First-principles data

## Au$_4$Si (gold silicide) (I$\bar{4}$2m), (110) surface plane, 8.0 Å thick
HSE06 results
DOS within ~0.2 eV of E$_F$: 0.090 states/eV per atom

## MgCo$_4$Ge$_6$ (magnesium cobalt germanide) (I$\bar{4}$2m), (001) surface plane, 4.3 Å thick
PBEsol results
DOS within ~0.2 eV of E$_F$: 0.940 states/eV per atom

## intermetallic CoNi$_5$(110) surface (P4/mmm), 6.9 Å thick
r2SCAN results
DOS within ~0.2 eV of E$_F$: 1.207 states/eV per atom
spin polarization near the Fermi level: -69.30 %
largest on-site spin moment: 2.103 μB

## intermetallic Zr$_2$RhAu$_6$ (C2/m)
OFR2 results
DOS within ~0.2 eV of E$_F$: 0.416 states/eV per atom

## Ru2CoCuAl2 (P4/mmm)
r2SCAN results
DOS within ~0.2 eV of E$_F$: 1.003 states/eV per atom

## La4Au2Ag3 (P-3m1), (11-20) surface, 10.2 Å film
r2SCAN results
DOS within ~0.2 eV of E$_F$: 0.948 states/eV per atom

## In$_2$PSb(001) surface (P2$_1$/m), 10.8 Å thick
LDA results
DOS within ~0.2 eV of E$_F$: 0.405 states/eV per atom

## InSb2Se (R3m)
HSEsol results
DOS within ~0.2 eV of E$_F$: 0.343 states/eV per atom
average Fermi velocity: 6.541 10⁵ m/s

## Heusler AlNi$_2$Hf(110) surface, 10.6 Å thick
HSE06 results
DOS within ~0.2 eV of E$_F$: 0.418 states/eV per atom

## In$_3$NAsSb (Cm)
LDA results
DOS within ~0.2 eV of E$_F$: 0.134 states/eV per atom

## intermetallic ScPt$_2$In(110) surface (Fm$\bar{3}$m), 4.6 Å thick
r2SCAN+SOC results
remark: doubtful
DOS within ~0.2 eV of E$_F$: 0.533 states/eV per atom

## Hf2ZrC2N (P-3m1), (10-10) surface, 5.6 Å film
TASK results
DOS within ~0.2 eV of E$_F$: 0.538 states/eV per atom

## Zr$_2$Ti$_3$RuN$_6$ (zirconium titanium ruthenium nitride) (C2/m), (010) surface plane, 9.2 Å thick
r2SCAN results
DOS within ~0.2 eV of E$_F$: 0.617 states/eV per atom

## Ti3InAl2 (P4/mmm)
LDA results
DOS within ~0.2 eV of E$_F$: 0.899 states/eV per atom

## SrPd2Si2, (100) film, about 8 Å thick, with Pt for the outermost Pd
TM results
DOS within ~0.2 eV of E$_F$: 0.424 states/eV per atom

## SrNi$_4$P$_2$ (strontium nickel phosphide) (P4$_2$/mnm), (001) surface plane, 7.0 Å thick
PBEsol results
DOS within ~0.2 eV of E$_F$: 0.998 states/eV per atom

## ZrNiGeAs(100) surface (P4/nmm), 3.7 Å thick
PBEsol results
remark: doubtful
DOS within ~0.2 eV of E$_F$: 0.597 states/eV per atom

## AlHf$_2$N MAX phase
PBEsol results
DOS within ~0.2 eV of E$_F$: 0.344 states/eV per atom
Hill shear modulus: 115.0 GPa
Young's modulus (Voigt–Reuss–Hill average): 279.6 GPa
second-order elastic constant C$_{11}$: 314.1 GPa
second-order elastic constant C$_{12}$: 82.64 GPa
second-order elastic constant C$_{13}$: 102.4 GPa

## intermetallic Mg$_2$Zn$_2$Al, (100)-oriented slab, thickness: approx. 13 Å, indexing: ordered cell, substitution: Pb for outermost Mg
r2SCAN results
remark: doubtful
DOS within ~0.2 eV of E$_F$: 0.375 states/eV per atom

## intermetallic SrAu$_2$Ga$_2$Sn, (11$\bar{2}$0)-oriented slab, ≈9 Å thick, Au → Ag substitution at the outermost Au sites
r2SCAN results
remark: doubtful
DOS within ~0.2 eV of E$_F$: 0.356 states/eV per atom

## intermetallic Ti$_4$Ga$_5$Sn (P4/m)
PBEsol results
DOS within ~0.2 eV of E$_F$: 0.473 states/eV per atom
Hill shear modulus: 72.63 GPa
Young's modulus (Voigt–Reuss–Hill average): 180.2 GPa
second-order elastic constant C$_{11}$: 200.0 GPa
second-order elastic constant C$_{12}$: 60.27 GPa
second-order elastic constant C$_{13}$: 83.06 GPa

## intermetallic Sc$_4$FeGa$_3$(110) surface (P4/mmm), 11.3 Å thick
r2SCAN results
DOS within ~0.2 eV of E$_F$: 0.683 states/eV per atom

## InBi (Pmmn), (010) surface, 14.1 Å film
LDA results
remark: doubtful
DOS within ~0.2 eV of E$_F$: 0.540 states/eV per atom

## intermetallic Hf$_2$Zn$_2$Ga(100) surface (Cmmm), 10.5 Å thick
PBEsol results
DOS within ~0.2 eV of E$_F$: 0.815 states/eV per atom

## intermetallic BaMg$_5$Pt$_2$ (Immm)
GAM results
DOS within ~0.2 eV of E$_F$: 0.543 states/eV per atom

## Ta$_2$WSi$_2$ (tantalum tungsten silicide) (P4/mbm), (101) surface plane, 12.4 Å thick
r2SCAN results
DOS within ~0.2 eV of E$_F$: 0.515 states/eV per atom

## intermetallic PtCuZn$_3$(001) surface (C2/c), 6.5 Å thick
PBEsol results
DOS within ~0.2 eV of E$_F$: 0.340 states/eV per atom

## intermetallic MgY$_2$Ga$_2$(100) surface (P4/mbm), 3.7 Å thick
LDA results
DOS within ~0.2 eV of E$_F$: 1.228 states/eV per atom

## rutile vanadium dioxide(101) surface, 11.9 Å thick
PBEsol results
DOS within ~0.2 eV of E$_F$: 0.394 states/eV per atom
spin polarization near the Fermi level: 72.41 %
largest on-site spin moment: 1.097 μB

## intermetallic BaZn$_2$InSn (P4/nmm)
rVV10 results
DOS within ~0.2 eV of E$_F$: 0.361 states/eV per atom

## intermetallic CaCdPb (P$\bar{6}$2m)
PBEsol results
DOS within ~0.2 eV of E$_F$: 0.203 states/eV per atom

## HfMo2N3 (P6322), (10-10) surface, 8.7 Å film
HISS results
DOS within ~0.2 eV of E$_F$: 0.328 states/eV per atom